Calculated properties

rev-vdW-DF2 gives Ta5Nb3Pt2 in #38 (remark: doubtful: it includes the strain energy of another functional's geometry) a mixing enthalpy with respect to Fmmm Nb4Pt and Fmmm Ta4Pt of 1.797 meV per atom.